VCu3 (space group P63/mmc)
functional: PBEsol
remark: not the ground state
total magnetic moment per atom: 0.39 μB per atom

BiCoO3 (space group R3m)
functional: r2SCAN
total magnetic moment per atom: 0.46 μB per atom